Relaxed structures from a DFT study of the aqueous cleavage of the Si-O bond of Si(OSiH3)(OH)F-OSiH3 (a cluster model of SiO2) by water; 3 further explicit waters

They can include metastable forms and fragments. Learned potentials proposed many of the starting structures.

An intermediate (1 F, 15 H, 7 O and 3 Si atoms, singlet), relaxed in B3LYP-D4 in a continuum of water:
26
pbc="F F F"
O 0.982 0.256 1.352
Si -0.687 0.307 1.359
F -0.749 1.14 2.842
O -0.611 -0.578 -0.297
Si -1.159 0.052 -1.767
O -1.454 1.512 0.523
Si -2.07 3.013 0.812
O 2.74 -2.288 -1.528
O 0.45 -2.846 -0.272
O -1.553 -0.993 1.918
O 2.508 0.349 -0.927
H 1.397 0.655 2.131
H -2.623 0.242 -1.738
H -0.451 1.301 -2.104
H -0.812 -1.003 -2.747
H -1.015 3.927 1.311
H -2.593 3.518 -0.478
H -3.174 2.946 1.8
H 2.75 -1.317 -1.321
H 3.527 -2.651 -1.092
H -0.062 -3.496 -0.777
H 1.319 -2.74 -0.755
H -0.185 -1.54 -0.297
H -1.785 -0.937 2.856
H 3.328 0.817 -0.713
H 1.981 0.352 -0.092
